Computed values

Calculations on Hf2SiGeTe8 (Pmmm) with DFT (PBEsol) yield a D(E) averaged from about 0.4 eV below to about 0.4 eV above E_F of 0.608 states/eV per atom.
With DFT (PBE), we obtain for AsMn2SbO6 (R3m) (-1.5% biaxial strain in the (0001) plane) a cell volume per atom of 12.9 Å^3/atom.
Calculations on Cr1 Fe1 Pd6 (I4mm) with TPSS yield a magnetic moment per atom of 0.85 μ_B/atom.
With rev-vdW-DF2, we obtain for C1 Ge1 Pb1 S1 (R3m) a D_calc of 7.092 g/cm3, an average nearest-neighbor distance ⟨d_NN⟩ of 2.166 Å, an a-axis length of 3.243 Å, a c-axis lattice parameter of 24.98 Å and a S-site bond distance averaged over the first neighbor shell of 2.305 Å.
With DFT (PBEsol), we obtain for ordered In0.75Al0.25As (Cm) a frequency of the lowest Γ-point optical mode (negative values denote imaginary frequencies) of 39.50 cm^-1.
Calculations on Al6 Cu1 Ru2 (C2/m) with DFT (PBE) yield a formation enthalpy of -0.46 eV per atom.
With DFT (r2SCAN), we obtain for CsSnBrI2 perovskite (P4/mmm) (+1.5% biaxial strain in the (001) plane, other dimensions held) (remark: doubtful) a strain-induced change in total energy of 2.783 meV/atom.
Calculations on WSiC2 (P63mc) with r2SCAN+rVV10+SOC yield a cell volume per atom of 11.6 Å^3/atom.